[r2SCAN+rVV10] amorphous SiO2 with 4.1 OH per nm², MoCl5 adsorbed on a full inhibitor layer of (dimethylamino)trimethylsilane (bound by SiMe3(NMe2) + H* → SiC3H9* + C2H7N; 2.8 per nm²), less one molecule per cell,, 1.45 nm² cell (remark: one patch of a glass that a learned potential made; the slab has a lower form): nearest-neighbor distance from the molecule's Cl to surface Si = 3.53 Å, vertical position of the precursor's Mo atom relative to the topmost non-hydrogen atom of the unperturbed layer, positive above = 0.4 Å, net molecular charge in the adsorbed state (Bader partitioning) = 0.00 e
[r2SCAN+rVV10] clean (100) surface of Si0.5Ge0.5 with p(2×2) ordering of buckled dimers, SiHCl3 adsorbed, 1.22 nm² cell (remark: one random arrangement of the alloy): nearest-neighbor distance from the molecule's Cl to surface Si = 2.99 Å
[r2SCAN+rVV10] clean Si(100)-p(2×2) with buckled dimers, SnCl4 adsorbed, 1.18 nm² cell (remark: a lower, reacted state exists): nearest-neighbor distance from the molecule's Cl to surface Si = 2.45 Å, Δd_max(Sn–Cl)/d0 upon adsorption = 6 %